Calculated properties

S3SeTeZn5 (No. 44), (100) slab, 6.0 Å film
functional: PET-MAD-S 1.6+D3(BJ) (machine-learned potential)
E_surf: 0.62 J m⁻²

ordered Ge0.2Si0.8 (No. 12), (100) slab, 16.9 Å film, hydrogen-capped
functional: MACE-MPA-0 (machine-learned potential)
surface formation energy with respect to the bulk and H2 molecules: 0.197 J m⁻²

ordered WS1.5Se0.5 (No. 10), freestanding sheet, 1 layer
functional: GLLB-SC
hole eff. mass (directional harmonic avg.): 0.430 mₑ

B4GeLi (No. 47), neutral Li-on-Ge antisite defect (LiGe), 24-atom cell
functional: DFT-LDA
N(E) within ~0.4 eV of EF: 0.255 states/eV per atom